First-principles data

Crystal & Symmetry & System & Theory & Remark & Result \\
\hline
FeSi-type ruthenium monosilicide & P2$_1$3, No. 198 & point defect B$_{\mathrm{i}}$ & HSE06 & this charge state isn't settled & distance from the B atom to its nearest neighbour, Si (charge +3) 2.04 Å; distance from the B atom to its nearest neighbour, Si (charge +2) 2.04 Å \\
α-Si3N4 & P31c & B on N's site, on the 2a site with 3 Si neighbours at a mean 1.73 Å & HSE06 & - & distance from the B atom to its nearest neighbour, Si (charge -2) 1.78 Å; displacement of the B atom from the lattice site (charge -2) 0.04 Å \\
C40 molybdenum disilicide & - & point defect B$_{\mathrm{i}}$ & DD-RSH-CAM & - & distance from the B atom to its nearest neighbour, Si (charge +3) 1.99 Å; distance from the B atom to its nearest neighbour, Si (charge +2) 1.97 Å; distance from the B atom to its nearest neighbour, Si (charge +1) 1.91 Å \\